DFT results

With PET-MAD-S 1.6 (machine-learned potential), we obtain for TeSe (I4/mmm) an energy per atom referenced to the P4/mmm atomic arrangement of -25.17 meV per atom.

With r²SCAN+D3(BJ), we obtain for ordered Mg0.5Hg0.5Te (Fd-3m, cubic) (remark: doubtful: it includes the strain energy of another functional's geometry) an energy per atom referenced to the P4/mmm atomic arrangement of 53.80 meV per atom.

Calculations on AlIn (R-3m) with PET-OMAD-S (machine-learned potential) yield an energy per atom referenced to the P4/mmm atomic arrangement of 6.997 meV per atom.

With GGA-PBEsol, we obtain for PbCsBr2I (Imma, orthorhombic) (ordered, space group Imma) an energy per atom referenced to the P4/mmm atomic arrangement of 0.943 meV per atom.

Calculations on CoNi3Si8 (Imma) with GFN1-xTB (tight binding) yield an energy per atom referenced to the P4/mmm atomic arrangement of -9.546 meV per atom.

Calculations on YScN2 (R-3m) with LDA (remark: doubtful: it includes the strain energy of another functional's geometry) yield an energy per atom referenced to the P4/mmm atomic arrangement of -37.76 meV per atom.

Calculations on ordered Mg0.75Zn0.25O (Imma, orthorhombic) with GGA-PBE yield an energy per atom referenced to the P4/mmm atomic arrangement of -1.711 meV per atom.

Calculations on ordered Zr0.25Ti0.75N (Imma, orthorhombic) with LDA (remark: doubtful: it includes the strain energy of another functional's geometry) yield an energy per atom referenced to the P4/mmm atomic arrangement of -0.199 meV per atom.

Calculations on Nb2CN (Imma) with PET-OMAD-S (machine-learned potential) yield an energy per atom referenced to the P4/mmm atomic arrangement of -38.69 meV per atom.

With revPBE, we obtain for ordered PbS0.25Se0.75 (Imma, orthorhombic) (remark: doubtful: it includes the strain energy of another functional's geometry) an energy per atom referenced to the P4/mmm atomic arrangement of -0.707 meV per atom.

With HSE, we obtain for ordered PbS0.75Se0.25 (I4/mmm, tetragonal) (remark: doubtful: it includes the strain energy of another functional's geometry) an energy per atom referenced to the P4/mmm atomic arrangement of 0.445 meV per atom.

With r²SCAN, we obtain for NbTiN2 (Fd-3m, cubic) (remark: doubtful: it includes the strain energy of another functional's geometry) an energy per atom referenced to the P4/mmm atomic arrangement of -28.26 meV per atom.